Compound, Space group, Case, Method, Remark, Result
orthorhombic InAg6Sb, Pmm2, "neutral vacant Ag site (site 2 of 4), 32-atom supercell, referenced to the pure elements", DFT (PBEsol), -, E_form 0.44 eV
orthorhombic Ru6ZrHf5, Cmmm, "(010) surface, 20.5 Å slab", PET-OMat-S (machine-learned potential), -, surface energy 2.17 J/m2
FrK2NbO4, I-42m, "neutral Fr vacancy, 32-atom cell, from the pure elements", r²SCAN+rVV10, -, E_form 4.82 eV
tetragonal BiTi2Hf2Sb, I4mm, "Ga-for-Sb substitution, 1 of 5 replaced", r²SCAN-L, -, D(E) averaged from about 0.4 eV below to about 0.4 eV above E_F 0.706 states/eV per atom
rhombohedral NiCoRu2, R-3m, -, MACE-MPA-0 (machine-learned potential), -, atomic volume 12.6 Å3/atom
monoclinic MnCuSrTe3, P21/m, "(010) surface, 8.3 Å slab", PBEsol+DMFT, -, max. long-lived d moment (PM state) 4.006 μB; maximum equal-time d-shell moment 4.100 μB
tetragonal MnVZr2Ge2, P-4m2, "(001) surface, 7.1 Å slab", DFT (r2SCAN), doubtful: it includes the strain energy of another functional's geometry, surface energy 1.99 J/m2
tetragonal Ag2CuLiCl4, I-42m, -, hybrid DFT (HSE06), -, atomic volume 23.7 Å3/atom
tetragonal PtBa3O4, I4/mmm, "Fe-for-Pt substitution, 1 of 4 replaced", hybrid DFT (HSE06), -, calculated E_gap (HOMO-LUMO) 1.874 eV; net spin magnetisation per cell 2 μB; max. atomic spin moment m_s 2.128 μB
rhombohedral Zn7Se5Te2, R3m, "neutral vacant Zn site (site 7 of 7), 42-atom supercell", DFT (PBEsol), doubtful, net spin magnetisation per cell 0.393 μB; max. atomic spin moment m_s 0.054 μB
monoclinic Hg2MgTe3, Cc, "(010) surface, 6.9 Å slab", hybrid DFT (HSE06), -, calculated smallest valence-to-conduction band gap at the same k-point 1.866 eV
ScAgZn2, Fm-3m, "(110) surface, 18.0 Å film", DFT (PBEsol), -, vacuum work function 4.02 eV
orthorhombic Sc5PS4, Immm, -, hybrid DFT (HSE06), -, D(E) averaged from about 0.4 eV below to about 0.4 eV above E_F 0.393 states/eV per atom
Zr6NbC7, R-3m, "neutral Zr vacancy (site 1 of 3), 42-atom cell, from the pure elements", DFT (PBEsol), doubtful: the cell's symmetry or starting geometry may have kept it from a lower structure, E_form 9.54 eV
Ni4Cu, I4/m, -, hybrid DFT (HSE06), doubtful: it includes the strain energy of another functional's geometry, formation enthalpy 0.03 eV/atom
orthorhombic Cu2CaO3, Pmmn, -, WC, -, D(E) averaged from about 0.4 eV below to about 0.4 eV above E_F 0.283 states/eV per atom